Calculated properties

We ran LDA on the (0001) beta-Ge3N4 surface (thickness t = 7.8 Å) and found that its electron affinity χ is 5.68 eV.
When the (110) chalcopyrite ZnSnP2 surface (thickness t = 3.9 Å) is calculated with PBE, the electron affinity χ is 4.12 eV. In the lab, ZnSnP2 (chalcopyrite, I-42d) shows an electron affinity of 4.25 eV.
We ran PBE+D3(BJ) on the (11-20) rosiaite-type CaSb2O6 surface (thickness t = 5.3 Å) and found that its electron affinity χ is 4.27 eV.
We ran rev-vdW-DF2 on a sheet of MoSSe [Cm] (3 layers) (remark: doubtful) and found that its electron affinity χ is 4.46 eV.